Ba3 Ge5 Na1 [Fdd2] was studied in hybrid DFT (HSE06), where its magnetization M equals 0.0 μB/atom.
Within r2SCAN+U, iron oxyfluoride [P-6m2] is found to have a formation energy from the elements of -2.0 eV per atom.